{"formula": "ZnAs2F12", "sg": "P-1", "case": "Br substituting for F (site 6 of 6), 1 in 36", "xc": "PBEsol+D3", "calculated electronic gap between occupied and empty levels [eV]": 1.647}
{"formula": "tetragonal Pt2HfMgSr(1 0 0) slab", "sg": "I-4m2", "case": "6.5 Å film", "xc": "TM", "electronic density of states near the Fermi level (within about 0.2 eV) [states/eV per atom]": 0.512}
{"formula": "monoclinic SnVS2Se2", "sg": "Pm", "case": "ultrathin sheet, 2 layers", "xc": "rev-vdW-DF2", "remark": "doubtful", "spin polarisation in the vicinity of the Fermi level [%]": 44.65}
{"formula": "hexagonal SnAuLa(11-20) slab", "sg": "P63mc", "case": "4.8 Å film", "xc": "HSE06", "calculated energy gap [eV]": 0.28}
{"formula": "CsCl-type RbH", "case": "neutral Rb vacancy, 32-atom cell, Rb-rich", "xc": "rSCAN", "remark": "doubtful: it includes the strain energy of another functional's geometry", "formation enthalpy [eV]": 2.23}
{"formula": "monoclinic Zn2Cd4Se3STe2", "sg": "Cm", "xc": "PBEsol", "mean interatomic distance between sulfur and its 4 nearest neighbouring atoms [Å]": 2.494, "mean interatomic distance between selenium and its 4 nearest neighbouring atoms [Å]": 2.612}
{"formula": "Ta5Nb3Co", "sg": "Imm2", "xc": "PET-OMat-S (machine-learned potential)", "shear modulus (VRH average) [GPa]": 42.03, "E_VRH [GPa]": 117.3, "highest zone-center phonon frequency of the computed cell [cm⁻¹]": 209.7, "ΔH_mix relative to Ta8Co (I4/mmm) and Nb8Co (I4/mmm) [meV per atom]": 1.214, "Poisson's ratio (Voigt–Reuss–Hill average)": 0.395, "longitudinal wave velocity of the polycrystalline aggregate [km/s]": 4.292}
{"formula": "Cr23C6", "sg": "Fm-3m", "experiment": "formation enthalpy -328.4 kJ/mol, or -0.1174 eV/atom (cubic, 298 K)", "xc": "SevenNet-0 (machine-learned potential)", "E_form [eV/atom]": -0.21}
{"formula": "tetragonal Sn2Co(1 0 1) slab", "sg": "I4/mcm", "case": "4.1 Å film", "xc": "vdW-DF-C09", "remark": "doubtful: it includes the strain energy of another functional's geometry", "E_surf [J m⁻²]": 1.19}
{"formula": "hexagonal Fe3As(10-10) slab", "sg": "P63/mmc", "case": "4.3 Å film", "xc": "r2SCAN", "work function Φ [eV]": 4.36}
{"formula": "Cu2O3", "sg": "Cmmm", "case": "neutral Cu vacancy (site 2 of 3), 30-atom cell, Cu-rich", "xc": "r2SCAN", "formation enthalpy [eV]": 4.33}
{"formula": "FePd2Ni5", "sg": "I4/mmm", "case": "(100) surface, 3.6 Å film", "xc": "PBEsol", "net spin moment [μB/atom]": 0.91}